1. clean TiN(100), reaction CCTBA → Co2(CO)6* + C6H10* (CCTBA = dicobalt hexacarbonyl tert-butylacetylene) at a full inhibitor layer of aniline (bound by aniline → C6H6N* + ½ H2; 4.5 per nm²), less one molecule per cell,, at a gas pressure of 10 Pa, in a 1.78 nm² simulation cell: transition-state theory on rev-vdW-DF2//r²SCAN+rVV10 (remark: not checked against measurements; from a constrained structure, not a true saddle; its electronic state is in doubt; the final products' energy is unknown; the inhibitors move aside, over an unknown barrier; with estimated vibrations) log10 of the net rate per site in s⁻¹, ignoring competing reactions (150 °C) -61.2, log10 of the net rate per site in s⁻¹, ignoring competing reactions (250 °C) -50.0, log10 of the net rate per site in s⁻¹, ignoring competing reactions (350 °C) -42.3
2. a-HfO₂ (6.7 OH/nm²), reaction O-H* + LaCp3 → O-La(C5H5)2* + CpH (LaCp3 = tris(cyclopentadienyl)lanthanum) at a full inhibitor layer of (dimethylamino)trimethylsilane (bound by SiMe3(NMe2) + H* → SiC3H9* + C2H7N; 2.5 per nm²), less one molecule per cell,, at a gas pressure of 10 Pa, in a 1.19 nm² simulation cell: transition-state theory on optB88-vdW//r²SCAN+rVV10 (remark: not checked against measurements; one patch of a glass that a learned potential made; with estimated vibrations) log10 of the net rate per site in s⁻¹, ignoring competing reactions (150 °C) 0.8, log10 of the net rate per site in s⁻¹, ignoring competing reactions (250 °C) 2.2, log10 of the net rate per site in s⁻¹, ignoring competing reactions (350 °C) 1.5
3. bare Cu(111) slab, reaction [C2H3O2]* + HfCp2Me2 → Me* + [C2H3O2]Hf(C5H5)2Me* (HfCp2Me2 = bis(cyclopentadienyl)dimethylhafnium) at a full inhibitor layer of acetic acid (bound by AcOH → C2H3O2* + ½ H2; 6.7 per nm²), less one molecule per cell,, at a gas pressure of 10 Pa, in a 1.48 nm² simulation cell: transition-state theory on optB88-vdW//r²SCAN+rVV10 (remark: not checked against measurements; from a constrained structure, not a true saddle; the product can fall back, so it assumes a further step that takes 1 s; with estimated vibrations) log10 of the net rate per site in s⁻¹, ignoring competing reactions (150 °C) -2.1, log10 of the net rate per site in s⁻¹, ignoring competing reactions (250 °C) -2.1, log10 of the net rate per site in s⁻¹, ignoring competing reactions (350 °C) -3.0
4. disordered RuO₂ layer on Ru(0001), with 3.8 OH per nm² (a model of ruthenium's native oxide), reaction Ru(acac)3 → C15H20O6Ru* + H* (by C-H scission; Ru(acac)3 = tris(acetylacetonato)ruthenium), at a gas pressure of 10 Pa, in a 1.57 nm² simulation cell: transition-state theory on optB88-vdW//r²SCAN+rVV10 (remark: r2SCAN+rVV10 missed its lab check on sticking probabilities; a by-product's leaving isn't counted; a product has no bond to the surface, and might desorb; its electronic state is in doubt; one patch of a glass that a learned potential made; the product can fall back, so it assumes a further step that takes 1 s; with estimated vibrations) log10 of the net rate per site in s⁻¹, ignoring competing reactions (150 °C) -7.0, log10 of the net rate per site in s⁻¹, ignoring competing reactions (250 °C) -6.7, log10 of the net rate per site in s⁻¹, ignoring competing reactions (350 °C) -8.4, log10 of the net rate per site in s⁻¹, ignoring competing reactions (450 °C) -9.7
5. a-SiO₂ (4.1 OH/nm²), reaction O-H* + Ru(tmm)(CO)3 → O-Ru(CO)3(tmm·H)* (Ru(tmm)(CO)3 = tricarbonyl(trimethylenemethane)ruthenium) at a full inhibitor layer of (dimethylamino)dimethyl(octyl)silane (bound by SiMe2(nOct)(NMe2) + H* → SiC10H23* + C2H7N; 2.8 per nm²), less one molecule per cell,, at a gas pressure of 10 Pa, in a 1.45 nm² simulation cell: transition-state theory on optB88-vdW//r²SCAN+rVV10 (remark: not checked against measurements; one patch of a glass that a learned potential made; the product can fall back, so it assumes a further step that takes 1 s; the reference layer relaxed to a lower form; the slab has a lower form; with estimated vibrations) log10 of the net rate per site in s⁻¹, ignoring competing reactions (150 °C) -10.4, log10 of the net rate per site in s⁻¹, ignoring competing reactions (250 °C) -9.2, log10 of the net rate per site in s⁻¹, ignoring competing reactions (350 °C) -9.8
6. bare W(110) slab, reaction Mo(cht)(CO)3 → Mo(cht)(CO)2* + CO* (Mo(cht)(CO)3 = tricarbonyl(cycloheptatriene)molybdenum) at a full inhibitor layer of pyridine (bound by pyridine → C5H4N* + ½ H2; 4.7 per nm²), at a gas pressure of 10 Pa, in a 1.48 nm² simulation cell: transition-state theory on r²SCAN+rVV10 (remark: not checked against measurements; a higher saddle may lie on the way; the inhibitors move aside, over an unknown barrier; with estimated vibrations) log10 of the net rate per site in s⁻¹, ignoring competing reactions (150 °C) -25.7, log10 of the net rate per site in s⁻¹, ignoring competing reactions (250 °C) -21.6, log10 of the net rate per site in s⁻¹, ignoring competing reactions (350 °C) -18.8
7. bare Ru(0001) slab, reaction Ru(EtCp)2 → C14H17Ru* + H* (by C-H scission; Ru(EtCp)2 = bis(ethylcyclopentadienyl)ruthenium) at a full inhibitor layer of imidazole (bound by imidazole → C3H3N2* + ½ H2; 4.4 per nm²), less one molecule per cell,, at a gas pressure of 10 Pa, in a 1.57 nm² simulation cell: transition-state theory on r²SCAN+rVV10 (remark: not checked against measurements; assumes that the H is carried off; with estimated vibrations) log10 of the net rate per site in s⁻¹, ignoring competing reactions (150 °C) 4.2, log10 of the net rate per site in s⁻¹, ignoring competing reactions (250 °C) 4.1, log10 of the net rate per site in s⁻¹, ignoring competing reactions (350 °C) 3.5
8. a-TiO₂ (4.1 OH/nm²), reaction Ru(cymene)(chd) → Ru(cymene)* + chd (Ru(cymene)(chd) = (1,3-cyclohexadiene)(p-cymene)ruthenium), at a gas pressure of 10 Pa, in a 1.46 nm² simulation cell: transition-state theory on rev-vdW-DF2//r²SCAN+rVV10 (remark: this method missed its lab check on sticking probabilities; a higher saddle may lie on the way; a lower path may exist; a spin crossing wasn't calculated; one patch of a glass that a learned potential made; the saddle covers only part of the step) log10 of the net rate per site in s⁻¹, ignoring competing reactions (150 °C) -11.8, log10 of the net rate per site in s⁻¹, ignoring competing reactions (250 °C) -9.7, log10 of the net rate per site in s⁻¹, ignoring competing reactions (350 °C) -8.3, log10 of the net rate per site in s⁻¹, ignoring competing reactions (450 °C) -7.3
9. bare Mo(110) slab, reaction MoO2Cl2 → MoO2Cl* + Cl* at a full inhibitor layer of 1,3-diisopropylimidazol-2-ylidene (bound by IiPr → C9H15N2* + ½ H2; 2.0 per nm²), less one molecule per cell,, at a gas pressure of 10 Pa, in a 1.54 nm² simulation cell: transition-state theory on rev-vdW-DF2//r²SCAN+rVV10 (remark: not checked against measurements; an upper limit; with estimated vibrations) log10 of the net rate per site in s⁻¹, ignoring competing reactions (250 °C) 4.2, log10 of the net rate per site in s⁻¹, ignoring competing reactions (400 °C) 4.2, log10 of the net rate per site in s⁻¹, ignoring competing reactions (550 °C) 4.1
10. amorphous Al2O3 with 7.2 OH per nm², reaction [C2H3O2]* + MoF6 → F* + [C2H3O2]MoF5* at a full inhibitor layer of acetic acid (bound by AcOH + OH* → C2H3O2* + H2O; 5.4 per nm²), 1.11 nm² cell, gas at 10 Pa: transition-state theory on optB88-vdW//r²SCAN+rVV10 (remark: not checked against measurements; from a constrained structure, not a true saddle; one patch of a glass that a learned potential made; other bonds change too; the constraint may raise the top; the product can fall back, so it assumes a further step that takes 1 s; the reference layer relaxed to a lower form; the slab has a lower form; with estimated vibrations) log10 of the net rate per site in s⁻¹, ignoring competing reactions (250 °C) -25.7, log10 of the net rate per site in s⁻¹, ignoring competing reactions (400 °C) -23.1, log10 of the net rate per site in s⁻¹, ignoring competing reactions (550 °C) -21.5